Compound	Symmetry	Functional	Result
ZnNiF$_{6}$	#148	r2SCAN+U	density 4.47 g/cm³; energy above competing phases -61 meV/atom
trirutile-type Li$_{2}$TiF$_{6}$	-	r²SCAN	density 3.08 g/cm³; energy above competing phases -52 meV/atom; cohesive energy 4.96 eV/atom
AlCrO$_{3}$	#155	r2SCAN+rVV10	density 4.68 g/cm³; energy above competing phases 23 meV/atom; cohesive energy 6.11 eV/atom
NaLa$_{2}$MnO$_{6}$	#14	GGA-PBE	density 5.81 g/cm³; energy above competing phases 65 meV/atom; cohesive energy 5.72 eV/atom; states at Fermi level 0.55 per eV per atom